Calculated properties

an O vacancy near the interface of amorphous Al2O3 on bixbyite In2O3(001), 4.8 Å into the bixbyite In2O3 from interface 2, at a site bonded to 4 In; HISS (remark: one site in one model; not converged with the cell's size; the same calculation in HSE06 missed its lab check); (+2/+1) charge-transition level measured from the valence-band top of bixbyite In2O3: 3.05 eV; (+1/0) charge-transition level measured from the valence-band top of bixbyite In2O3: 3.09 eV